DFT results

At the DFT-r2SCAN level, Ge2Ni2Y in I4/mmm shows a DOS at the Fermi level of 0.61 per eV per atom.
At the DFT-r2SCAN level, BaCa2ZnO4 in Cmcm shows an average net Bader charge per Ba atom of 1.51 e, an average net Bader charge per Ca atom of 1.54 e, an average net Bader charge per Zn atom of 1.16 e and an average net Bader charge per O atom of -1.44 e.